Calculated properties

ordered Zn0.5Cd0.5Te (space group P4/mmm, #123) by PBE+D3(BJ) (remark: doubtful: it includes the strain energy of another functional's geometry) => formation energy referenced to the Fm-3m phases of CdTe and ZnTe 35.05 meV/atom
ordered Zn0.25Cd0.75Te (space group Pm-3m, #221) by DFT-PBE (remark: doubtful: it includes the strain energy of another functional's geometry) => formation energy referenced to the Fm-3m phases of CdTe and ZnTe 20.93 meV/atom